Simulation summary

Ti diffusion along the Σ17 (530)[001] symmetric tilt grain boundary in bcc Mo; PBEsol (remark: the same calculation in r2SCAN missed its lab check; may depend on the cell's width); Ti interstitial(cy) migration barrier along [3-50] 1.83 eV
Ti GB diffusion in fcc Al (along the Σ7 (321)[-111] symmetric tilt GB); PBEsol (remark: the same calculation in r2SCAN missed its lab check); Ti interstitial(cy) migration barrier along [-111] 1.17 eV; Ti interstitial(cy) migration barrier along [1-45] 1.17 eV